Calculated properties

## copper, slab model of the (001) surface, about 11 Å thick, with gold in place of the outermost copper
DFT-PBE results
electronic density of states near the Fermi level (within about 0.2 eV): 0.294 states/eV per atom

## PtSeTe in P3m1
PBE+D3(BJ) results
electronic density of states near the Fermi level (within about 0.2 eV): 0.335 states/eV per atom

## dhcp cobalt
DFT-PBE results
electronic density of states near the Fermi level (within about 0.2 eV): 0.934 states/eV per atom
mean carrier speed at the Fermi energy: 3.199 10⁵ m/s
spin polarization near the Fermi level: -67.41 %
maximum atom-resolved spin moment: 1.645 Bohr magnetons
experiment: Co (phase not stated): ordered moment 1.71 μB (for Co, net of 3d and 4s parts, neutron diffraction)

## Ta2NbC3 in I4/mmm, (001)-oriented surface, 6.7 Å thick layer
DFT-PBEsol results
electronic density of states near the Fermi level (within about 0.2 eV): 0.373 states/eV per atom

## PbBi in P4/mmm
DFT-r2SCAN results
electronic density of states near the Fermi level (within about 0.2 eV): 0.488 states/eV per atom
mean carrier speed at the Fermi energy: 11.67 10⁵ m/s

## ordered Hf0.5Ti0.5Si in Pmn21, (100)-oriented surface, 5.6 Å thick layer
AM05 results
electronic density of states near the Fermi level (within about 0.2 eV): 0.526 states/eV per atom

## alpha-zirconium monosilicide, (001)-oriented surface, 7.9 Å thick layer
r2SCAN+rVV10 results
electronic density of states near the Fermi level (within about 0.2 eV): 0.835 states/eV per atom

## copper gallium telluride in R-3m, (11-20)-oriented surface, 6.1 Å thick layer
DFT-r2SCAN results
electronic density of states near the Fermi level (within about 0.2 eV): 0.671 states/eV per atom

## CoFe, slab model of the (110) surface, thickness t ≈ 12 Å
DFT-PBE results
electronic density of states near the Fermi level (within about 0.2 eV): 0.653 states/eV per atom
spin polarization near the Fermi level: -50.57 %
maximum atom-resolved spin moment: 2.800 Bohr magnetons

## IrPd in R-3m
DFT-PBE results
electronic density of states near the Fermi level (within about 0.2 eV): 1.310 states/eV per atom
mean carrier speed at the Fermi energy: 3.817 10⁵ m/s

## RhNiAl2 in P4/mmm, (110)-oriented surface, 6.3 Å thick layer
revPBE results
electronic density of states near the Fermi level (within about 0.2 eV): 0.495 states/eV per atom

## NiAg3 in P4/mmm, (110) surface, 4.0 Å film
DFT-PBEsol results
remark: doubtful
electronic density of states near the Fermi level (within about 0.2 eV): 1.069 states/eV per atom

## NiCu2, (010) film, about 11 Å thick
WC results
electronic density of states near the Fermi level (within about 0.2 eV): 0.776 states/eV per atom

## Mn3Ge in Pm-3m, (111) surface, 6.2 Å film
DFT-PBE results
electronic density of states near the Fermi level (within about 0.2 eV): 1.291 states/eV per atom
spin polarization near the Fermi level: -14.83 %
maximum atom-resolved spin moment: 2.157 Bohr magnetons

## Ni2Cu5 in C2/m
DFT (LDA) results
electronic density of states near the Fermi level (within about 0.2 eV): 0.516 states/eV per atom

## HfZr, (11-20) film, about 10 Å thick, with Ga for the outermost Hf
r2SCAN+SOC results
electronic density of states near the Fermi level (within about 0.2 eV): 1.169 states/eV per atom

## HfTi2 in C2/m, (110)-oriented surface, 8.8 Å thick layer
DFT (LDA) results
electronic density of states near the Fermi level (within about 0.2 eV): 1.411 states/eV per atom

## h-TiAl2, (100)-oriented surface, 9.8 Å thick layer
DFT-PBE results
electronic density of states near the Fermi level (within about 0.2 eV): 0.681 states/eV per atom

## WMoN in I-4m2, (100)-oriented surface, 4.2 Å thick layer
rSCAN results
electronic density of states near the Fermi level (within about 0.2 eV): 0.806 states/eV per atom

## TiIrSi2 in P21/m, (001)-oriented surface, 12.0 Å thick layer
DFT-PBEsol results
electronic density of states near the Fermi level (within about 0.2 eV): 0.583 states/eV per atom

## TiRuAgAl in F-43m
DFT-PBE results
electronic density of states near the Fermi level (within about 0.2 eV): 0.751 states/eV per atom
mean carrier speed at the Fermi energy: 3.645 10⁵ m/s

## BaCoNiAs2 in I-4m2
DFT (LDA) results
electronic density of states near the Fermi level (within about 0.2 eV): 1.005 states/eV per atom
spin polarization near the Fermi level: -13.13 %
maximum atom-resolved spin moment: 0.383 Bohr magnetons

## AlCu in P-6m2, (11-20)-oriented surface, 11.0 Å thick layer
DFT-PBE results
electronic density of states near the Fermi level (within about 0.2 eV): 0.280 states/eV per atom

## ScHf3 in P63/mmc, (0001)-oriented surface, 10.1 Å thick layer
rVV10 results
electronic density of states near the Fermi level (within about 0.2 eV): 1.308 states/eV per atom

## TiPdSi2 in Pmn21, (100)-oriented surface, 7.8 Å thick layer
r2SCAN+rVV10 results
electronic density of states near the Fermi level (within about 0.2 eV): 0.409 states/eV per atom

## NaCl-type indium monotelluride, (001)-oriented surface, 12.6 Å thick layer
r2SCAN+SOC results
electronic density of states near the Fermi level (within about 0.2 eV): 0.399 states/eV per atom

## Ag, (0001) film, about 10 Å thick, with Al for the outermost Ag
RPBE+D3+SOC results
electronic density of states near the Fermi level (within about 0.2 eV): 0.356 states/eV per atom

## CuSn4 in Ccce
DFT-PBEsol results
electronic density of states near the Fermi level (within about 0.2 eV): 0.456 states/eV per atom

## Fe2PBr in P4mm, free-standing 2D crystal, layer count 2
DFT (LDA) results
electronic density of states near the Fermi level (within about 0.2 eV): 0.615 states/eV per atom
spin polarization near the Fermi level: -3.15 %
maximum atom-resolved spin moment: 2.488 Bohr magnetons

## manganese phosphide, slab model of the (100) surface, thickness t ≈ 8 Å
DFT-PBE results
electronic density of states near the Fermi level (within about 0.2 eV): 0.684 states/eV per atom
spin polarization near the Fermi level: -14.29 %
maximum atom-resolved spin moment: 2.450 Bohr magnetons

## ScNbSe4 in P2/m, free-standing 2D crystal, layer count 2
DFT-r2SCAN results
electronic density of states near the Fermi level (within about 0.2 eV): 0.147 states/eV per atom

## CoPtNi in Imm2, (100)-oriented surface, 6.6 Å thick layer
DFT-PBE results
electronic density of states near the Fermi level (within about 0.2 eV): 1.206 states/eV per atom
spin polarization near the Fermi level: -64.94 %
maximum atom-resolved spin moment: 2.044 Bohr magnetons